Calculated properties

Compound  Symmetry  Case  Method  Computed E_g [eV]
tetragonal MgSn3O4  No. 107  2D slab, 1 layer thick  PBE+D3(BJ)  2.60
hexagonal TaV4WC6  No. 174  -  DFT (PBEsol)  0.00